DFT results

RhBe (space group Pm3̄m) by linear response in PBEsol → electron-phonon coupling λ 0.36
Sc₂Tc₃Ru (space group P6₃/mmc) by linear response in PBEsol → electron-phonon coupling λ 0.93
Li₂Ti₃Ag₄Cd (space group P4/mmm) by linear response in r2SCAN → electron-phonon coupling λ 0.47
AuPbBi (space group F4̄3m) by linear response in PBEsol → electron-phonon coupling λ 0.48
Nb2B2C (space group R-3m) by linear response in PBEsol → electron-phonon coupling λ 0.74
Th₂PoTe (space group Fm3̄m) by linear response in PBEsol → electron-phonon coupling λ 0.09
Zr₃TcH₈ (space group Pm3̄m) by linear response in PBEsol → electron-phonon coupling λ 0.40
Li₂MgPb₃ (space group P3̄m1) by linear response in r2SCAN → electron-phonon coupling λ 0.90
CaPb3 (space group Pm-3m) by linear response in PBEsol → electron-phonon coupling λ 0.39
Ra3Mg2Hg (space group P-3m1) by linear response in PBEsol → electron-phonon coupling λ 0.36
Y₄AsS₃ (space group I4/mmm) by linear response in PBEsol → electron-phonon coupling λ 0.46
SrTaN₂ (space group P6₃/mmc) by linear response in PBEsol → electron-phonon coupling λ 0.80